Computed values

crystal & system & method & remark & result \\
\hline
amorphous In-Ga-Zn oxide (In:Ga:Zn = 5:1:6) & H atom (neighbours Zn at 1.69 Å (which has 4 O), Zn at 1.93 Å (4 O), In at 2.27 Å (5 O); nearest O at 2.54 and 2.60 Å) at interstitial H (charge -1; as H on metal; nearest metals Zn at 1.7 Å, Zn at 1.9 Å, In at 2.3 Å, Zn at 2.5 Å and Zn at 3.1 Å) & LAK on r2SCAN geometries & such values missed their lab check, which had only other elements; a learned potential made the glass; usually not the lowest form at this charge; includes a lasting rearrangement of the glass & quadrupole coupling C_Q of ²H 0.044 MHz; field-gradient asymmetry η 0.43 \\
hydroxylated m-ZrO2(-111) slab with 4.5 bridge-bonded OH per nm² of surface & C atom (bonded to 3 H and N; the lower in binding energy of 2 such) of intact adsorbed 1,3-dimethylimidazol-2-ylidene, θ = 0.75 nm⁻² & PBEsol ΔSCF on r2SCAN+rVV10 geometries & its lab check passed, but had no case like this; a bond of the surface opens & core-level C 1s binding energy (from the vacuum level of the adsorbate-free surface, calibrated to one measured line) 290.85 eV \\
monolayer of TaOBr2 isostructural with NbOI2 & relaxed from a polar initial structure & PBEsol & not checked against measurements; it has no polar well & valence band maximum relative to the vacuum above -5.365 eV; conduction band minimum relative to the vacuum above -4.494 eV \\
aqueous cleavage of the Ge-Ge bond of GeH2-Ge on an edge of a ten-atom cage cut from germanium and capped with H, as on a (100) face (a cluster model of germanium) by OH⁻ & 3 extra explicit H2O, [etchant] = 1 M, direct route, no adduct & r2SCAN-D4/SMD//B3LYP-D4 & this method missed its lab check; the change with temperature is unreliable; ωB97M-V's barriers for Ge and SiGe are far above those from measured etch rates & log10 of the Eyring rate per bond in s⁻¹ (80 °C, 1 mol/L of etchant) -3.1 \\
(Bi, Sc) co-substituted perovskite SrTiO3 (2 Bi on Sr sites and 2 Sc on Ti sites per 8 formula units) & a single unstressed quasirandom cell of Cc symmetry, pseudocubic lattice parameters a ≤ b ≤ c & LDA & the same calculation in r2SCAN+rVV10 missed its lab check; the cell is polar, so this may be a frozen ferroelectric's response; omits the quantum motion that keeps real SrTiO3 non-polar & soft-mode frequency along a 44 cm-1; soft-mode frequency along b 272 cm-1; soft-mode frequency along c 272 cm-1; soft-mode share of the ionic permittivity along a 0.22; soft-mode share of the ionic permittivity along b 0.10; soft-mode share of the ionic permittivity along c 0.10 \\
amorphous In-Ga-Zn oxide (In:Ga:Zn = 3:2:1) & O atom (bonded to 1 In and 2 Ga at 1.80 to 2.17 Å), defect-free, quenched sample 7 & HSE06 on r2SCAN geometries & such values missed their lab check; a learned potential made the glass & quadrupole coupling C_Q of ¹⁷O 4.45 MHz \\
TiN(111) with NH adsorbed at 100% of the lattice positions that the next N atoms would occupy & C atom (bonded to 2 H, C and Al; one of 3 alike) of intact adsorbed AlEt3, θ = 1.08 nm⁻² & r2SCAN on r2SCAN+rVV10 geometries & an idealized termination; the hole is probably overscreened in this small cell & Bader charge of C (with the core hole, counting its charge) -1.26 e; adsorbate's gain of Bader electrons with the core hole (which overstates the charge transfer) 0.22 \\
the reaction CoCp2(g) + CH3CH2OH(g) → Co(s) + 2 CpH(g) + CH3CHO(g) & - & r2SCAN+rVV10//rev-vdW-DF2 & this method missed its lab check, putting depositions too far uphill & electronic reaction energy 0.76 eV; reaction free energy with each gas at 1 bar (200 °C) -0.14 eV; reaction free energy with each gas at 1 bar (300 °C) -0.30 eV; reaction free energy with each gas at 1 bar (400 °C) -0.46 eV \\
gas-phase insertion Ti(CH3)2Cp2 + SiF2 → Ti(SiF2CH3)(CH3)Cp2 & - & transition-state theory with Eckart tunneling on PBE0-D3(BJ)//ωB97X-D3(BJ) & the same calculation in ωB97M-V missed its lab check on rates; may be far slower at low pressure & log10 of the rate constant in cm³ molecule⁻¹ s⁻¹ (100 °C, high-pressure limit) -14.8; log10 of the rate constant in cm³ molecule⁻¹ s⁻¹ (200 °C, high-pressure limit) -14.9; log10 of the rate constant in cm³ molecule⁻¹ s⁻¹ (300 °C, high-pressure limit) -15.0; log10 of the rate constant in cm³ molecule⁻¹ s⁻¹ (400 °C, high-pressure limit) -15.0 \\
monoclinic HfO2 & Si_Hf-Al_Hf pair, charge 0, spin 1/2, about C1 symmetry, nucleus: Al with 6 O at 1.86 to 2.01 Å, part of the defect, 4.95 Å from the atom with the most spin & PBEsol on HSE06 geometries & a lower, rearranged state exists & quadrupole coupling eQVzz/h of ²⁷Al 5.75 MHz; net spin on the atom (in its Voronoi cell) 0.000 electrons \\
H/4H-SiC(0001) at a coverage of one H on every surface Si site & etch step (*C)3Si• + BCl3(g) → (*C)3SiCl + BCl2(g) (the dangling bond taking Cl from BCl3), 0.98 nm² slab model & r2SCAN+rVV10 & on the hexagonally stacked one of this polytype's two terraces & highest occupied level of the slab (before the step, relative to vacuum) -5.37 eV; lowest unoccupied level of the slab (before the step, relative to vacuum) -3.63 eV; change in the cell's outward dipole (at the transition state, from the surface before the step) -0.33 e Å \\
gas-phase dissociative ionization e⁻ + In(OH)(Me-amd)2 → In(OH)(Me-amd) + Me-amd⁺ (rearranged) + 2 e⁻ & Me-amd: N,N'-dimethylacetamidinato & B2GP-PLYP-D3(BJ)//ωB97X-D3(BJ) & not checked against measurements & thermochemical threshold energy at 0 K 11.53 eV \\
clean GaAs(111)B-2×2 & reaction Sb(CH3)3(g) → Sb(CH3)2* + CH3* (dissociative adsorption) at two atoms of one trimer (bare As and bare As), 1.66 nm² cell & transition-state theory on rev-vdW-DF2//r2SCAN+rVV10 & r2SCAN+rVV10 missed its lab check on barriers; a lower path may exist & log10 of the rate of crossing the barrier in s⁻¹ (from the gas at 1 Torr, per free site, 400 °C) -11.7; log10 of the rate of crossing the barrier in s⁻¹ (from the gas at 1 Torr, per free site, 550 °C) -9.0; log10 of the rate of crossing the barrier in s⁻¹ (from the gas at 1 Torr, per free site, 700 °C) -7.2; log10 of the rate constant of crossing the barrier in s⁻¹ (from the adsorbed state, 400 °C) -3.2; log10 of the rate constant of crossing the barrier in s⁻¹ (from the adsorbed state, 550 °C) 0.0; log10 of the rate constant of crossing the barrier in s⁻¹ (from the adsorbed state, 700 °C) 2.1 \\
O vacancy near the SiO2/Al0.25Ga0.75N interface, polar faces of Al0.25Ga0.75N & within amorphous SiO2, 1.0 Å from interface 1 (Al0.25Ga0.75N (0001), metal face, against SiO2) & TASK & one site in one model; includes a wider rearrangement of the stack; the same calculation in HSE06 missed its lab check & transition level above valence band of Al0.25Ga0.75N (+2/0) 1.87 eV \\
initially bare Rh(111), after adsorbing 1.3 Cl per nm² & removal of one surface atom as Rh(g), 0.75 nm² cell & RPBE//r2SCAN+rVV10 & not checked against measurements; an upper bound; its electronic state is in doubt; r2SCAN+rVV10's magnetism here may be an artefact & removal energy (at the easiest site found, with any ligands taken from the surface) 5.88 eV \\
pristine Ru(0001) & band of the Si-H stretch of SiH bonded to three Ru (one mode per cell) at the reacting site after the step SiH3(NiPr2) → SiH3* + NiPr2*, A_cell = 1.0 nm² & r2SCAN+rVV10 & not checked against measurements; the product may have lower forms & infrared intensity (per cell, field normal to the surface) 23 km/mol \\
bare RuAl(110) & C atom (in C2H5N; bonded to 3 H and N) of reacted Ta(NMe2)5 (split into C8H24N4Ta (on Al and Ru), C2H5N (on Al and Ru) and H (on Ru)), coverage 1.00 per nm² & RPBE ΔSCF on r2SCAN+rVV10 geometries & not checked against measurements; other products may be lower & core-level C 1s binding-energy shift (relative to C bonded to 3 H and N in gaseous Ta(NMe2)5, after adding the adsorbate-free surface's work function) -0.29 eV \\
InGaZnO4 in a low-density amorphous state at 5.24 g/cm³ & O atom (bonded to 2 Ga and 1 Zn; 3.33 Å from the defect) at an O vacancy with one H 2.3 Å away (charge +1; as H on metal; the missing O was bonded to 1 In, 1 Ga and 1 Zn; the metals nearest to the vacant site are In at 2.1 Å, Zn at 2.4 Å, Ga at 3.3 Å, In at 3.5 Å and Zn at 3.7 Å) & r2SCAN & not checked against measurements; a learned potential made the glass; includes a lasting rearrangement of the glass; without the cell's charged background, about 0.2 eV higher per unit of positive charge; with the core hole its sign may differ & initial-state O 1s binding-energy shift (relative to its element's mean in the defect-free film) 0.47 eV; initial-state O 1s binding-energy shift (relative to the same atom without the defect) 0.06 eV \\
clean AlN(0001) (2×2) Al-adatom surface & reaction Si2H6(g) → SiH3* + SiH3* (dissociative adsorption; SiH3 goes to the Al adatom and SiH3 to the Al rest atom) at an adatom and the nearest rest atom (bare Al and bare Al), lateral cell size 1.00 nm² & r2SCAN+rVV10 & the saddle may be that of another motion; so low a frequency is only rough & lower bound on the transition state's imaginary frequency 125 cm-1 \\
(110) MgF2 & ligand transfer F* + BCl3 → Cl* + BFCl2, which hands Cl to a top Mg atom (originally bonded to 5 F; already with 1 Cl in place of as many F), A = 1.58 nm² per surface cell & transition-state theory on RPBE//r2SCAN+rVV10 & r2SCAN+rVV10 missed its lab check on barriers; a lower path may exist & log10 of the rate of crossing the barrier in s⁻¹ (from the gas at 1 Torr, per free site, 150 °C) -12.2; log10 of the rate of crossing the barrier in s⁻¹ (from the gas at 1 Torr, per free site, 250 °C) -9.7; log10 of the rate of crossing the barrier in s⁻¹ (from the gas at 1 Torr, per free site, 350 °C) -7.9 \\
a shorted capacitor of polar (Pca21) ZrO2 (111) between Ru(0001) electrodes & 6 cation planes thick, hcp Ru strained to fit the film, abrupt single-domain model, polarization counted from cubic fluorite, with 1/2 H added for each outermost cation at its top interface, polarized away from the top interface, at the interface that the polarization points toward & r2SCAN+rVV10 & not checked against measurements & areal density of contacts from the film's O to the electrode's Ru 6.6 per nm²; shortest length of contacts from the film's O to the electrode's Ru 2.03 Å; mean length of contacts from the film's O to the electrode's Ru 2.08 Å; areal density of contacts from the film's Zr to the electrode's Ru 30.6 per nm²; shortest length of contacts from the film's Zr to the electrode's Ru 2.97 Å; mean length of contacts from the film's Zr to the electrode's Ru 3.36 Å \\
single N2 molecule in an interstitial position in amorphous 1:1 In-Ga oxide & mean over sites beside voids & DD-PBE0 & a learned potential made the glass; not checked against measurements; a lower hop is often missed; one hop doesn't show how mobile it is & lowest single-hop barrier (charge 0, N2 moves to another place) 2.08 eV \\
zinc-blende CdTe & Ru_Cd defect, spin magnetic moments of 1 and 2 μB in charge states +1 and 0, respectively, metastable in charge state 0 & DD-r2SCAN & a lower electronic state was found; from an extrapolated curve; such barriers missed their lab check, and real ones can be far lower & classical capture barrier from the configuration-coordinate curves (electron capture at charge +1) 1.02 eV; classical capture barrier from the configuration-coordinate curves (hole capture at charge 0) 0.19 eV \\
SiH3CH3* splitting into CH3* and SiH3* on the (111) facet of C54-TiSi2, Si-terminated, with 10.3 Cl per nm² preadsorbed & lateral cell area: 1.36 nm² & harmonic transition-state theory on optB88-vdW//rev-vdW-DF2 & the same calculation in rev-vdW-DF2 missed its lab check on clean surfaces' barriers; the layer has a lower arrangement that the search missed; the barrier may be too high, as the path starts above the reactants' lowest state; the surface itself rearranges; counts from the reactant's rearranged layer; the top may be too high, as its layer is in a higher form than the reactant's; may include a further rebuilding of the surface & log10 of the reaction probability per collision from the gas (300 °C, if the layer doesn't block it) -28.2 \\